Computed values

| Formula | Symmetry | Case | Method | Computed direct band gap [eV] |
|---|---|---|---|---|
| CuRbTe (100) surface | #129 | 7.1 Å film | DFT-PBEsol | 0.936 |
| Ti<sub>2</sub>LaKO<sub>6</sub> | #121 | - | DFT-PBEsol | 2.003 |